When Er2Ni3B6 in Cmmm is calculated with r2SCAN (remark: 4f moments left out), the net magnetization is 0.05 μ_B/atom. When Cd4BeSe5 in I-4 is calculated with r2SCAN, the net magnetization is 0.00 μ_B/atom. When B8 beryllium selenide is calculated with r2SCAN, the net magnetization is 0.00 μ_B/atom. When monoclinic Cs2SiB4O9 in C2, monoclinic is calculated with r2SCAN, the net magnetization is 0.00 μ_B/atom. When Sr3InRhO6 in R-3c is calculated with r²SCAN+rVV10, the net magnetization is 0.00 μ_B/atom. We ran r²SCAN+rVV10 on rhombohedral GaSn2Bi in R3m, rhombohedral and found that its net magnetization is 0.00 μ_B/atom. We ran r²SCAN+rVV10 on Sn2TeS2 in Ama2 and found that its net magnetization is 0.00 μ_B/atom. We ran HSE06 on rhombohedral Ag3ScCl6 in R-3, rhombohedral and found that its net magnetization is 0.00 μ_B/atom. When tetragonal AgCuInGaTe4 in I-4, tetragonal is calculated with r2SCAN, the net magnetization is 0.00 μ_B/atom. We ran r2SCAN on tetragonal Na4Cd3In in P-4m2, tetragonal and found that its net magnetization is 0.00 μ_B/atom. We ran r²SCAN+rVV10 on monoclinic Sn5Se7 in C2/m, monoclinic and found that its net magnetization is 0.00 μ_B/atom. When orthorhombic InTe3 in Cmcm, orthorhombic is calculated with r²SCAN+rVV10, the net magnetization is 0.00 μ_B/atom.